Simulation summary

The (110) surface of Heusler Rh2CuSn (Fm-3m) was studied in PET-MAD, where its MLIP molecular adsorption energy of CH<sub>4</sub> (MLIP-relaxed structures) equals -0.11 eV and its E<sub>ads</sub>(dissociated CH<sub>4</sub>, adjacent fragments, MLIP//MLIP) equals -0.03 eV. Within PET-MAD, Ti<sub>2</sub>Sb(001) surface (I4/mmm) is found to have a MLIP molecular adsorption energy of CH<sub>4</sub> (MLIP-relaxed structures) of -0.14 eV and an E<sub>ads</sub>(dissociated CH<sub>4</sub>, adjacent fragments, MLIP//MLIP) of 1.82 eV. Within PET-MAD, CuLaGe(10-12) surface (P6<sub>3</sub>/mmc) is found to have a MLIP molecular adsorption energy of CH<sub>4</sub> (MLIP-relaxed structures) of -0.46 eV and an E<sub>ads</sub>(dissociated CH<sub>4</sub>, adjacent fragments, MLIP//MLIP) of -0.73 eV. Within PET-MAD, Sn<sub>2</sub>Cu<sub>2</sub>Th(112) surface (P4/nmm) is found to have a MLIP molecular adsorption energy of CH<sub>4</sub> (MLIP-relaxed structures) of -0.29 eV and an E<sub>ads</sub>(dissociated CH<sub>4</sub>, adjacent fragments, MLIP//MLIP) of -0.21 eV. SnCuPdRh(110) surface (F-43m) was studied in PET-MAD, where its MLIP molecular adsorption energy of CH<sub>4</sub> (MLIP-relaxed structures) equals -0.07 eV and its E<sub>ads</sub>(dissociated CH<sub>4</sub>, adjacent fragments, MLIP//MLIP) equals 0.31 eV. the Ho3NiBi3(001) surface (I-4m2, No. 119) was studied in PET-MAD, where its MLIP molecular adsorption energy of CH<sub>4</sub> (MLIP-relaxed structures) equals -0.30 eV. Within PET-MAD, the (001) surface of Pt6Pb2P (I4/mmm) is found to have a MLIP molecular adsorption energy of CH<sub>4</sub> (MLIP-relaxed structures) of -0.14 eV and an E<sub>ads</sub>(dissociated CH<sub>4</sub>, adjacent fragments, MLIP//MLIP) of 1.07 eV. ZnIrLa(101) surface (Pnma) was studied in PET-MAD, where its MLIP molecular adsorption energy of CH<sub>4</sub> (MLIP-relaxed structures) equals -0.38 eV. The (11-21) surface of ScPtIn (P-62m) was studied in PET-MAD, where its MLIP molecular adsorption energy of CH<sub>4</sub> (MLIP-relaxed structures) equals -0.40 eV and its E<sub>ads</sub>(dissociated CH<sub>4</sub>, adjacent fragments, MLIP//MLIP) equals 0.00 eV.